The adsorbed product of the step S-H* + SiH3(NiPr2) → S-SiH3* + HNiPr2 on zinc-blende ZnS(110) with one H2S per top-layer Zn, one third dissociated to SH + H (adsorption density 0.82 nm⁻²) was studied in r2SCAN on r2SCAN+rVV10 geometries (remark: the surface is metastable, as it has a lower form; the product may have lower forms), where its ΔE_vac relative to the adsorbate-free surface equals 0.00 eV.